DFT results

monoclinic YGaI4 (C2/m), Vac_I⁰ defect (next to 2 Ga and 1 Y), 36-atom cell, from the pure elements by HSE (remark: doubtful: it includes the strain energy of another functional's geometry) → formation energy 2.91 eV